Computed values

Within GGA-PBEsol, trigonal elemental selenium (space group P3221) is found to have a single-crystal elastic constant C33 of 104.1 GPa, a single-crystal elastic constant C44 of 39.23 GPa, a VRH Poisson's ratio of 0.222, a longitudinal wave speed cL in a polycrystal of 3.201 km/s, a polycrystalline shear wave velocity of 1.915 km/s and a ΘD (elastic) of 218.8 K. In the lab, it shows a C33 of 74.1 GPa (hexagonal, single crystal, 300 K), a C44 of 14.9 GPa (hexagonal, single crystal, 300 K), a Poisson's ratio of 0.27 (from measured elastic constants, ultrasonic), a longitudinal speed of sound of 3.35 km/s (293 K) and a Debye temperature of 152 K. In the lab, Se (amorphous) shows a transverse speed of sound of 0.96 km/s (290 K). Na2MoSe4 (space group P-62m) was studied in GGA-PBE (remark: doubtful: the gap is so narrow that the bands may be crossed or inverted), where its theoretical energy band gap equals 0.13 eV. Within LDA, germanium(II) sulfide (space group P63/mmc) is found to have a density of electronic states g(E) within roughly 0.2 eV on either side of the Fermi level of 0.138 states/eV per atom. silicon dioxide (space group Ima2) (+2.25% equibiaxial strain in (100), other strain components zero) was studied in GGA-PBE (remark: doubtful), where its hole eff. mass (directional harmonic avg.) equals 3.985 m_e. Within GGA-PBE, VWO5 (space group Pmn21) (remark: doubtful) is found to have a largest local magnetic moment (spin contribution) of 0.795 μB. WMoN2 (space group P3m1) was studied in RPBE (remark: doubtful: it includes the strain energy of another functional's geometry), where its ΔHf equals -0.35 eV atom⁻¹. Within MACE-MPA-0 (machine-learned potential), ReMoO6 (space group P4/mmm) (remark: doubtful: the cells may differ in a second way, such as a distortion that only some of them made, so their differences needn't come from the stated change) is found to have a relative energy vs. P4212 ordering of 2.252 meV/atom. Cd7Al (space group P4/mmm) was studied in GGA-PBEsol, where its density of electronic states g(E) within roughly 0.2 eV on either side of the Fermi level equals 0.341 states/eV per atom, its single-crystal elastic constant C11 equals 85.77 GPa, its single-crystal elastic constant C12 equals 48.35 GPa, its single-crystal elastic constant C13 equals 46.21 GPa, its single-crystal elastic constant C33 equals 91.13 GPa and its single-crystal elastic constant C44 equals -1.35 GPa.